Compound, Symmetry, System, Method, Result
TaVGe4, "C2/m, no. 12", -, BEEF-vdW, calculated band gap 0.0 eV
Ga3InN3As, "Cm, no. 8", "(010) biaxial strain, ε = +1%", PET-OMat-S (machine-learned potential), "energy relative to the unstrained cell 1.827 meV/atom; mean in-plane stress, positive in tension 1.915 GPa"